- CH2OH(a) → HCHO(a) + H(a) on the Ru(0001) facet: r2SCAN+rVV10//rev-vdW-DF2 (remark: the same calculation in rev-vdW-DF2 missed its lab check) activation barrier from the adsorbed reactant 0.79 eV
- the reaction MoCp(CO)2(NO)* → MoCp(CO)(NO)* + CO* on Mo(110) precovered with 11.4 O per nm², 1.75 nm² cell: r2SCAN+rVV10//rev-vdW-DF2 (remark: the same calculation in rev-vdW-DF2 missed its lab check on clean surfaces' barriers; the layer rearranges into a higher form than its reference, and a lower one may exist; the layer has a lower arrangement that the search missed; the barrier may be too high, as the path starts above the reactants' lowest state) activation barrier from the adsorbed reactant 1.12 eV, reverse activation barrier from the separately adsorbed products 2.03 eV